Computed values

(11-20)-oriented trigonal Mo2Ru3Ni surface in No. 156, 5.4 Å thick layer / r2SCAN meta-GGA / density of states within about 0.2 eV of the Fermi level: 1.128 states/eV per atom
tetragonal Ba2CrO3F in No. 129 / r2SCAN meta-GGA / energy of formation: -3.03 eV/atom